Calculated properties

When trigonal In2Ga2P3As (P3m1) is calculated with PET-OMAD-S (machine-learned potential), the average volume per atom is 23.4 A^3/atom.

We ran PBEsol on the (100) facet of tetragonal Fe-Cu compound FeCu8 (I4/mmm) (7.6 Å thick layer) (remark: not the ground state) and found that its surface energy γ is 1.95 J/m^2.

When the (100) surface of CaCo2P2 (P4/nmm) (3.8 Å film) is calculated with r²SCAN, the DOS near EF (about ±0.2 eV) is 0.538 states/eV per atom, the degree of spin polarisation around EF is -50.17 % and the largest single-site spin moment (m_max) is 1.505 μ_B.

We ran optB88-vdW on a neutral H monovacancy (site 1 of 2) in monoclinic CaH4SeO6 (C2/c) (24-atom cell, chemical potentials of the pure elements) and found that its defect formation energy is 3.20 eV.

We ran LDA on monoclinic In2Al5GaTe3SeS4 (Cm) and found that its computed energy band gap is 0.38 eV.

When the (110) facet of cubic Zr-Ru-Ni-In compound ZrRuNiIn (F-43m) (6.7 Å thick layer) is calculated with BEEF-vdW, the vacuum work function is 4.36 eV.

When rutile VO2 (P42/mnm) is calculated with vdW-DF2, the DOS near EF (about ±0.2 eV) is 0.497 states/eV per atom, the degree of spin polarisation around EF is 99.30 % and the largest single-site spin moment (m_max) is 1.043 μ_B.

When the (110) facet of cubic tantalum oxide TaO (Pm-3m) (12.8 Å thick layer) is calculated with AM05, the vacuum work function is 2.92 eV.

When P substituting for O (3-fold site) in fergusonite YNbO4 (C2/c) (1 in 16) is calculated with HSE06, the a-axis length is 7.193 Å, the lattice constant b is 11.27 Å, the lattice parameter c is 5.176 Å, the mean separation between the doped site and its nearest neighbour (NN) is 2.407 Å and the change in cell volume per atom is 5.081 %.

When the (100) facet of orthorhombic ruthenium boride RuB2 (Pmmn) (8.6 Å thick layer) is calculated with r²SCAN+rVV10 (remark: doubtful: it includes the strain energy of another functional's geometry), the surface energy γ is 3.00 J/m^2.

We ran HSE06 on monoclinic Ba2OFAt (C2/m) and found that its computed largest energy gap near the Fermi level is 4.085 eV and its computed HOMO-LUMO energy gap ΔEHL is 4.085 eV.

When Au replacing Ni in tetragonal Pt-Pd-Ni compound PtPd4Ni4 (I4/mmm) (substitution level 1/12) is calculated with r²SCAN, the DOS near EF (about ±0.4 eV) is 0.907 states/eV per atom, the degree of spin polarisation around EF is -67.05 %, the net spin magnetization integrated over the cell is 15.67 μ_B and the largest single-site spin moment (m_max) is 1.088 μ_B.

We ran HSE06 on Ta replacing Ru in tetragonal calcium ruthenium oxide Ca2Ru2O7 (I41/amd) (substitution level 1/8) (remark: doubtful: the cells may differ in a second way, such as a distortion that only some of them made, so their differences needn't come from the stated change) and found that its DOS near EF (about ±0.4 eV) is 0.316 states/eV per atom.

When tetragonal Si3C2Ge (P-4m2) is calculated with HSEsol, the DOS near EF (about ±0.4 eV) is 0.128 states/eV per atom.

When a neutral Sc monovacancy in cubic scandium cobalt boride Sc2Co6B (Fm-3m) (36-atom cell, chemical potentials of the pure elements) is calculated with PBEsol (remark: doubtful: the cells may be in different spin or electronic states, so their differences needn't come from the stated change), the defect formation energy is 4.14 eV.

We ran PBEsol on tetragonal aluminum tin sulfide AlSnS2 (I4/mcm) and found that its DOS near EF (about ±0.2 eV) is 0.334 states/eV per atom.